Calculated properties

rhombohedral NaMoO2(11-20) (R-3m) (7.1 Å thin film) was studied in PBEsol, where its specific surface energy equals 1.31 J/m2. A (010)-oriented surface of rammelsbergite (nickel diarsenide) (Pnnm) (11.5 Å thin film) was studied in PET-OMat-S (machine-learned potential), where its specific surface energy equals 0.91 J/m2.